1. AlPSb (Sb content 6.25%)/Al₀.₅₆₂₅Ga₀.₄₃₇₅As₀.₆₈₇₅P₀.₃₁₂₅ interface on a (001) GaP substrate: HSE06 with spin–orbit coupling E_c(second layer) - E_c(first layer) 0.361 eV, E_v(first layer) - E_v(second layer) -0.377 eV, calculated band gap of the first layer 1.74 eV, calculated band gap of the second layer 1.73 eV
2. MoO₃(100) (Pnma)/MoS₂(0001) (R3m): r²SCAN+rVV10 work of separation 0.249 J/m2, shortest film–substrate distance 3.06 Å, interfacial dipole shift 1.41 eV